Computed values

At the rVV10 level, C7H4Cl2O (P21) (-3% equibiaxial strain in (001)) (remark: doubtful) shows a hole effective mass mh* harmonically averaged over directions of 2.165 m0.
According to PBEsol, lanthanum scandium oxide (LaSc3O6) (Imm2) (-0.5% equibiaxial strain in (010)) has a hole effective mass mh* harmonically averaged over directions of 1.048 m0, an energy difference ΔE with respect to the unstrained lattice of 0.730 meV per atom and a mean in-plane stress σ∥ (positive = tensile) of -1.676 GPa.